First-principles data

Co2Ga3Nb3 [P-62m, #189]; DFT-HSE06; D(E) averaged from about 0.2 eV below to about 0.2 eV above EF: 0.263 states/eV per atom; spin polarisation near the Fermi level: 19.85 %; maximum spin magnetic moment on a single atom: 1.406 μB
InNTi2 [R3m, #160], in the unit cell of Hf2InN; MS-B86bl; D(E) averaged from about 0.2 eV below to about 0.2 eV above EF: 0.640 states/eV per atom; mean Fermi velocity ⟨vF⟩: 2.633 10⁵ m/s
S2Se2SnV [P-3m1, #164]; DFT-r2SCAN; D(E) averaged from about 0.2 eV below to about 0.2 eV above EF: 0.279 states/eV per atom; spin polarisation near the Fermi level: 84.94 %; maximum spin magnetic moment on a single atom: 1.376 μB
Ge2LaPd2Zr [P-3m1, #164]; DFT-PBEsol; D(E) averaged from about 0.2 eV below to about 0.2 eV above EF: 0.525 states/eV per atom
TaNi [P4/nmm], -0.75% biaxial strain in the (001) plane; DFT (LDA); D(E) averaged from about 0.2 eV below to about 0.2 eV above EF: 0.560 states/eV per atom; mean Fermi velocity ⟨vF⟩: 4.458 10⁵ m/s; E(ε) − E(0): 1.374 meV/atom; mean in-plane stress (negative in compression): -2.265 GPa
WC-type ruthenium monoboride; WC; D(E) averaged from about 0.2 eV below to about 0.2 eV above EF: 0.281 states/eV per atom; mean Fermi velocity ⟨vF⟩: 6.556 10⁵ m/s
Ga4NPSb2 [Pmm2, #25]; DFT-r2SCAN; D(E) averaged from about 0.2 eV below to about 0.2 eV above EF: 0.117 states/eV per atom
CaCdNi2 [R-3m, #166]; r2SCAN+rVV10; D(E) averaged from about 0.2 eV below to about 0.2 eV above EF: 0.510 states/eV per atom; mean Fermi velocity ⟨vF⟩: 5.199 10⁵ m/s
Ta3Sn [Pm-3n], -3.6% biaxial strain in the (001) plane, other dimensions held; DFT-HSE06; D(E) averaged from about 0.2 eV below to about 0.2 eV above EF: 0.764 states/eV per atom; E(ε) − E(0): 77.81 meV/atom; mean in-plane stress (negative in compression): -19.99 GPa
Al2MoRh3 [P4/mmm, #123]; HSE12s; D(E) averaged from about 0.2 eV below to about 0.2 eV above EF: 0.204 states/eV per atom
Au2Ca2PSb [P3m1, #156], at a pressure of 3 GPa; DFT-PBEsol; D(E) averaged from about 0.2 eV below to about 0.2 eV above EF: 0.069 states/eV per atom
CuPdRhTi [Pmmm, #47]; r2SCAN+D3(BJ)-ATM; D(E) averaged from about 0.2 eV below to about 0.2 eV above EF: 0.228 states/eV per atom; mean Fermi velocity ⟨vF⟩: 3.644 10⁵ m/s
Pd7Ti [I4/mmm, #139], +2.4% equibiaxial strain in (100), other strain components zero; DFT-PBEsol; D(E) averaged from about 0.2 eV below to about 0.2 eV above EF: 0.898 states/eV per atom; E(ε) − E(0): 20.80 meV/atom; mean in-plane stress (negative in compression): 9.015 GPa
NbRu3 [Pm-3m], on the lattice of NbNi3; DFT-PBEsol; D(E) averaged from about 0.2 eV below to about 0.2 eV above EF: 0.848 states/eV per atom; mean Fermi velocity ⟨vF⟩: 6.217 10⁵ m/s
AlNi6Zr [P4/mmm, #123], at a pressure of 16 GPa; TM; D(E) averaged from about 0.2 eV below to about 0.2 eV above EF: 0.665 states/eV per atom
Ge2HgSn2Te5 [Imm2, #44]; HISS (remark: doubtful: this method may have relaxed the cell to another structure than the given one); D(E) averaged from about 0.2 eV below to about 0.2 eV above EF: 0.176 states/eV per atom
HfZrMoCu [P4mm]; SCAN; D(E) averaged from about 0.2 eV below to about 0.2 eV above EF: 0.835 states/eV per atom; mean Fermi velocity ⟨vF⟩: 4.040 10⁵ m/s
Pt3Si2Sr [P6/mmm, #191]; revTPSS (remark: doubtful); D(E) averaged from about 0.2 eV below to about 0.2 eV above EF: 0.490 states/eV per atom
TaTiW [Imma, #74]; vdW-DF3-opt2; D(E) averaged from about 0.2 eV below to about 0.2 eV above EF: 0.969 states/eV per atom
Nb4Ta3 [I4/mmm, #139], (110) in-plane biaxial strain of +1.5%; mBEEF; D(E) averaged from about 0.2 eV below to about 0.2 eV above EF: 1.503 states/eV per atom
AgY2 [P4/mmm, #123]; DFT (LDA); D(E) averaged from about 0.2 eV below to about 0.2 eV above EF: 0.963 states/eV per atom
N3TaZr2 [Immm, #71]; DFT-PBEsol; D(E) averaged from about 0.2 eV below to about 0.2 eV above EF: 0.354 states/eV per atom; G_VRH: 161.3 GPa; Young's modulus E in the Hill approximation: 409.8 GPa; isotropic Poisson ratio (VRH): 0.270; polycrystalline P-wave velocity: 7.177 km s⁻¹; speed of sound (shear waves, polycrystal): 4.029 km s⁻¹
LaZnSi [I41md]; DFT (LDA); D(E) averaged from about 0.2 eV below to about 0.2 eV above EF: 0.729 states/eV per atom
V3Cu2 [I4/mmm], at 3 GPa; r2SCAN+D3(BJ); D(E) averaged from about 0.2 eV below to about 0.2 eV above EF: 0.675 states/eV per atom
α-VIr [Cmmm], +2.4% uniaxial strain along [010]; DFT-r2SCAN; D(E) averaged from about 0.2 eV below to about 0.2 eV above EF: 0.527 states/eV per atom; mean Fermi velocity ⟨vF⟩: 3.048 10⁵ m/s; E(ε) − E(0): 7.049 meV/atom; tension-positive uniaxial stress: 6.840 GPa
LaMnFeSi2 [I-4m2]; PBEsol+SOC; D(E) averaged from about 0.2 eV below to about 0.2 eV above EF: 0.555 states/eV per atom; maximum spin magnetic moment on a single atom: 2.900 μB; largest single-atom μ_orb (magnitude): 0.028 μB
Bi3Sb2Te [P-3m1, #164]; DFT (LDA); D(E) averaged from about 0.2 eV below to about 0.2 eV above EF: 0.598 states/eV per atom
Ga4InP2Sb3 [R3m, #160], in the unit cell of InGa4P2As3; AM05; D(E) averaged from about 0.2 eV below to about 0.2 eV above EF: 0.025 states/eV per atom
Mo2V5 [I4/mmm, #139]; OFR2; D(E) averaged from about 0.2 eV below to about 0.2 eV above EF: 1.248 states/eV per atom
W3VCN [Imm2], +3% biaxial strain in the (010) plane, other dimensions held; DFT-r2SCAN; D(E) averaged from about 0.2 eV below to about 0.2 eV above EF: 0.407 states/eV per atom; E(ε) − E(0): 48.75 meV/atom; mean in-plane stress (negative in compression): 20.48 GPa
Ru5Al [P-62m]; r2SCAN+SOC; D(E) averaged from about 0.2 eV below to about 0.2 eV above EF: 1.213 states/eV per atom
Sn7Si [I-42m]; DFT (LDA); D(E) averaged from about 0.2 eV below to about 0.2 eV above EF: 0.482 states/eV per atom